Simulation summary

rev-vdW-DF2 run on CH2CH2OH adsorbed on the Ru(0001) surface precovered with 5.9 × 10^14 Cl atoms/cm², A = 1.02 nm² finished: nearest-neighbour C_ads–Ru_surf distance = 2.16 angstrom, nearest-neighbour O_ads–Ru_surf distance = 2.14 angstrom, C–H bond length in the adsorbate = 1.10 angstrom, d_C–C of the adsorbed species = 1.51 angstrom, C–O bond length in the adsorbate = 1.46 angstrom, O–H bond length in the adsorbate = 1.00 angstrom